First-principles data

| Crystal | Space group | System | Functional | Strontium vacancy energy E_vac with the random-phase approximation (RPA) correction [eV] |
|---|---|---|---|---|
| orthorhombic KSr₂Ir₆Si₆ | Fmmm | neutral Sr vacancy (V_Sr) | r2SCAN with the RPA's correction | 3.74 |